DFT results

crystal & space group & theory & result \\
\hline
ZrAu$_{2}$Ga & Fm$\bar{3}$m & r2SCAN & lattice constant a 6.620 Å \\
GeSeTe & P21/m & rVV10 & calculated band gap 0.00 eV \\